DFT results

AgPd2Te6 (C2/m); r2SCAN+rVV10; Ag-4d N(EF) per eV per Ag atom: 0.18; Pd-4d N(EF) per eV per Pd atom: 0.24; Te-5s N(EF) per eV per Te atom: 0.025; Te-5p N(EF) per eV per Te atom: 0.51
Y-Cu-Al compound Y2CuAl3 (Cm); r2SCAN meta-GGA; Y-4d N(EF) per eV per Y atom: 0.86; Cu-3d N(EF) per eV per Cu atom: 0.096; Al-3p N(EF) per eV per Al atom: 0.27
La-Pt-Al compound LaPt2Al (P6_3/mmc); r2SCAN meta-GGA; La-5d N(EF) per eV per La atom: 0.54; La-4f N(EF) per eV per La atom: 0.084; Pt-5d N(EF) per eV per Pt atom: 0.15; Al-3p N(EF) per eV per Al atom: 0.55
V-Mn-Ru compound V4MnRu5 (P4/mmm); r2SCAN meta-GGA; V-3d N(EF) per eV per V atom: 1.17; Mn-3d N(EF) per eV per Mn atom: 0.19; Ru-4d N(EF) per eV per Ru atom: 0.47
Ca-Y-Zn compound Ca2YZn (P4mm); r2SCAN meta-GGA; Ca-3d N(EF) per eV per Ca atom: 0.45; Y-4d N(EF) per eV per Y atom: 0.86; Zn-3d N(EF) per eV per Zn atom: 0.010
barium palladium gallium arsenide Ba2Pd6GaAs (R-3m); r2SCAN meta-GGA; Ba-5d N(EF) per eV per Ba atom: 0.066; Pd-4d N(EF) per eV per Pd atom: 0.13; Ga-4s N(EF) per eV per Ga atom: 0.001; Ga-4p N(EF) per eV per Ga atom: 0.065; As-4s N(EF) per eV per As atom: 0.001; As-4p N(EF) per eV per As atom: 0.25
Ba-Rh-In compound Ba3Rh2In4 (C2/m); r2SCAN meta-GGA; Ba-5d N(EF) per eV per Ba atom: 0.59; Rh-4d N(EF) per eV per Rh atom: 0.55; In-5s N(EF) per eV per In atom: 0.055; In-5p N(EF) per eV per In atom: 0.61
Y-Pd-In compound Y2Pd2In (P4/mbm); r2SCAN meta-GGA; Y-4d N(EF) per eV per Y atom: 0.62; Pd-4d N(EF) per eV per Pd atom: 0.12; In-5s N(EF) per eV per In atom: 0.035; In-5p N(EF) per eV per In atom: 0.61
thallium copper protactinium selenide TlCuPaSe4 (P2_1/m); r2SCAN+rVV10; Tl-6s N(EF) per eV per Tl atom: 0.001; Tl-6p N(EF) per eV per Tl atom: 0.008; Cu-3d N(EF) per eV per Cu atom: 0.060; Pa-6d N(EF) per eV per Pa atom: 0.032; Pa-5f N(EF) per eV per Pa atom: 0.41; Se-4p N(EF) per eV per Se atom: 0.083
La-Au-In compound LaAuIn2 (Cmcm); r2SCAN meta-GGA; La-5d N(EF) per eV per La atom: 0.72; La-4f N(EF) per eV per La atom: 0.085; Au-5d N(EF) per eV per Au atom: 0.11; In-5s N(EF) per eV per In atom: 0.084; In-5p N(EF) per eV per In atom: 0.25
Fe-Pt-Cu compound Fe4Pt5Cu (P4/mmm); r2SCAN meta-GGA; Fe-3d N(EF) per eV per Fe atom: 0.83; Pt-5d N(EF) per eV per Pt atom: 0.26; Cu-3d N(EF) per eV per Cu atom: 0.20
Sr-Pt-Ga compound Sr3Pt4Ga4 (I-43m); r2SCAN meta-GGA; Sr-4d N(EF) per eV per Sr atom: 0.25; Pt-5d N(EF) per eV per Pt atom: 0.17; Ga-4s N(EF) per eV per Ga atom: 0.061; Ga-4p N(EF) per eV per Ga atom: 0.34
Y-Fe-In compound Y8FeIn3 (P6_3mc); r2SCAN meta-GGA; Y-4d N(EF) per eV per Y atom: 0.32; Fe-3d N(EF) per eV per Fe atom: 0.38; In-5s N(EF) per eV per In atom: 0.007; In-5p N(EF) per eV per In atom: 0.15
scandium platinum gallium germanide Sc2Pt2GaGe3 (Cm); r2SCAN meta-GGA; Sc-3d N(EF) per eV per Sc atom: 0.36; Pt-5d N(EF) per eV per Pt atom: 0.12; Ga-4s N(EF) per eV per Ga atom: 0.040; Ga-4p N(EF) per eV per Ga atom: 0.18; Ge-4s N(EF) per eV per Ge atom: 0.018; Ge-4p N(EF) per eV per Ge atom: 0.14
Hf-Ni-Al compound HfNi6Al6 (Immm); r2SCAN meta-GGA; Hf-5d N(EF) per eV per Hf atom: 0.88; Ni-3d N(EF) per eV per Ni atom: 0.54; Al-3p N(EF) per eV per Al atom: 0.31
Pt-Au-Al compound PtAuAl4 (P4/mmm); r2SCAN meta-GGA; Pt-5d N(EF) per eV per Pt atom: 0.16; Au-5d N(EF) per eV per Au atom: 0.065; Al-3p N(EF) per eV per Al atom: 0.36
Hf-V-Ru compound Hf5VRu4 (P4/mmm); r2SCAN meta-GGA; Hf-5d N(EF) per eV per Hf atom: 0.19; V-3d N(EF) per eV per V atom: 0.22; Ru-4d N(EF) per eV per Ru atom: 0.11
ZrI2Br (Ama2); r2SCAN+rVV10; Zr-4d N(EF) per eV per Zr atom: 0.41; I-5p N(EF) per eV per I atom: 0.039; Br-4p N(EF) per eV per Br atom: 0.028
V-Ga compound V2Ga5 (P4/mbm); r2SCAN meta-GGA; V-3d N(EF) per eV per V atom: 0.35; Ga-4s N(EF) per eV per Ga atom: 0.012; Ga-4p N(EF) per eV per Ga atom: 0.11
NaSiP (Cmcm); r2SCAN meta-GGA; Si-3p N(EF) per eV per Si atom: 0.053; P-3p N(EF) per eV per P atom: 0.066
radium strontium osmium oxide Ra2SrOsO6 (I4/m); r2SCAN meta-GGA; Ra-6d N(EF) per eV per Ra atom: 0.11; Sr-4d N(EF) per eV per Sr atom: 0.11; Os-5d N(EF) per eV per Os atom: 2.56; O-2p N(EF) per eV per O atom: 0.41
nickel copper silicide Ni14CuSi (Amm2); r2SCAN meta-GGA; Ni-3d N(EF) per eV per Ni atom: 1.06; Cu-3d N(EF) per eV per Cu atom: 0.17; Si-3p N(EF) per eV per Si atom: 0.22
silver chromium telluride AgCr2Te4 (Fd-3m); r2SCAN+rVV10; Ag-4d N(EF) per eV per Ag atom: 0.13; Cr-3d N(EF) per eV per Cr atom: 0.18; Te-5s N(EF) per eV per Te atom: 0.004; Te-5p N(EF) per eV per Te atom: 0.49
Ta10Ge6C (P-31m); r2SCAN meta-GGA; Ta-5d N(EF) per eV per Ta atom: 0.68; Ge-4s N(EF) per eV per Ge atom: 0.019; Ge-4p N(EF) per eV per Ge atom: 0.11; C-2p N(EF) per eV per C atom: 0.067
Y-Mn-Ga compound YMn2Ga4 (I4/mmm); r2SCAN meta-GGA; Y-4d N(EF) per eV per Y atom: 0.65; Mn-3d N(EF) per eV per Mn atom: 0.52; Ga-4s N(EF) per eV per Ga atom: 0.032; Ga-4p N(EF) per eV per Ga atom: 0.17
NbNi15Sn4 (P4/mmm); r2SCAN meta-GGA; Nb-4d N(EF) per eV per Nb atom: 0.12; Ni-3d N(EF) per eV per Ni atom: 0.21; Sn-5s N(EF) per eV per Sn atom: 0.002; Sn-5p N(EF) per eV per Sn atom: 0.15
Cr-Co-Ir compound Cr3CoIr4 (I4/mmm); r2SCAN meta-GGA; Cr-3d N(EF) per eV per Cr atom: 0.62; Co-3d N(EF) per eV per Co atom: 0.98; Ir-5d N(EF) per eV per Ir atom: 0.60
Sr-Hg compound SrHg2 (Imma); r2SCAN meta-GGA; Sr-4d N(EF) per eV per Sr atom: 0.78; Hg-5d N(EF) per eV per Hg atom: 0.009
scandium vanadium carbide Sc3VC3 (Cmcm); r2SCAN meta-GGA; Sc-3d N(EF) per eV per Sc atom: 0.10; V-3d N(EF) per eV per V atom: 0.082; C-2p N(EF) per eV per C atom: 0.056
magnesium cobalt boride MgCoB (P4/nmm); r2SCAN meta-GGA; Co-3d N(EF) per eV per Co atom: 0.30; B-2p N(EF) per eV per B atom: 0.19
BaAg4Sb3 (P4/mmm); r2SCAN+rVV10; Ba-5d N(EF) per eV per Ba atom: 0.21; Ag-4d N(EF) per eV per Ag atom: 0.081; Sb-5s N(EF) per eV per Sb atom: 0.022; Sb-5p N(EF) per eV per Sb atom: 0.52
Ca-La-In compound CaLaIn (P3m1); r2SCAN meta-GGA; Ca-3d N(EF) per eV per Ca atom: 0.078; La-5d N(EF) per eV per La atom: 0.18; La-4f N(EF) per eV per La atom: 0.013; In-5s N(EF) per eV per In atom: 0.004; In-5p N(EF) per eV per In atom: 0.085